Within HSE06, CrZn<sub>3</sub>As<sub>2</sub>Cl<sub>2</sub> [Cmm2] is found to have a largest single-site spin moment (m<sub>max</sub>) of 3.493 μ_B.

Within r2SCAN, a neutral Se vacancy (V<sub>Se</sub>) in WSeTe [P6<sub>3</sub>mc] (24-atom simulation cell, with respect to the elemental phases) (remark: doubtful: it includes the strain energy of another functional's geometry) is found to have a formation energy E<sub>f</sub> of 3.64 eV.

Within r2SCAN, an ultrathin sheet of ZrVSe<sub>2</sub>Te<sub>2</sub> [Pm] (1 layer thick) is found to have a computed E<sub>g</sub> of 0.00 eV.

Within PBE, LiCuTi<sub>4</sub>S<sub>8</sub> (lithium copper titanium sulfide) [F-43m] is found to have a formation energy per atom of -1.28 eV/atom.

The (10-10) surface of MoC [P63/mmc] (10.1 Å film) was studied in rVV10 (remark: doubtful: it includes the strain energy of another functional's geometry), where its surface energy γ equals 2.44 J m⁻².

A (110)-oriented surface of Sc<sub>3</sub>Al<sub>2</sub>N<sub>5</sub> (scandium aluminum nitride) [I4/mmm] (4.3 Å slab) was studied in PBEsol, where its surface energy γ equals 1.22 J m⁻².

The (010) surface of PdAuIn4Sb4 [C222] (17.7 Å film) was studied in LDA, where its D(E) averaged from about 0.2 eV below to about 0.2 eV above E<sub>F</sub> equals 0.436 states/eV per atom.

Within LDA, an ultrathin sheet of 1T-PtSSe (4L) (remark: doubtful) is found to have a work function Φ of 4.65 eV.

Within r2SCAN+D3(BJ)-ATM, alpha-lithium metaaluminate is found to have a G<sub>VRH</sub> of 119.5 GPa, an E<sub>VRH</sub> of 287.2 GPa, a stiffness matrix element C11 of 450.1 GPa, a stiffness matrix element C12 of 94.21 GPa, a stiffness matrix element C13 of 31.81 GPa and a stiffness matrix element C33 of 281.0 GPa.

Substitutional B on the C site (B<sub>C</sub>) (site 4 of 5) in SnSi<sub>4</sub>C<sub>5</sub> [P3m1] (1/15 substitution) was studied in mBJ, where its computed widest band gap in the vicinity of the Fermi level equals 1.821 eV and its computed ε(lowest unoccupied) − ε(highest occupied) equals 0.000 eV.

Within PBE, Pb<sub>2</sub>SSe(10-10) [R-3m] (6.1 Å slab) is found to have a CBM depth below vacuum of 4.11 eV.

Within PBEsol, substitutional Se on the P site (Se<sub>P</sub>) (next to 4 Al) in GaAl<sub>5</sub>P<sub>6</sub> (gallium aluminum phosphide) [C222] (1/12 substitution) is found to have a computed widest band gap in the vicinity of the Fermi level of 1.374 eV and a computed ε(lowest unoccupied) − ε(highest occupied) of 0.000 eV.

Within LDA, substitutional Al on the Ge site (Al<sub>Ge</sub>) (next to 5 Si, 2 Ta and 3 W) in TaWGe<sub>2</sub>Si<sub>2</sub> [Amm2] (1/12 substitution) is found to have a D(E) averaged from about 0.4 eV below to about 0.4 eV above E<sub>F</sub> of 0.283 states/eV per atom.

Within PBEsol, substitutional C on the N site (C<sub>N</sub>) in a sheet of boron nitride (1/16 substitution) is found to have a CBM depth below vacuum of 5.00 eV.

BaCaGa<sub>4</sub>P<sub>4</sub> (barium calcium gallium phosphide) [P-3m1] was studied in PBE, where its formation energy per atom equals -0.66 eV/atom.

Within r2SCAN, an ultrathin sheet of Hf<sub>2</sub>Zr<sub>3</sub>S<sub>10</sub> (hafnium zirconium sulfide) is found to have a computed widest band gap in the vicinity of the Fermi level of 1.573 eV and a computed ε(lowest unoccupied) − ε(highest occupied) of 1.573 eV.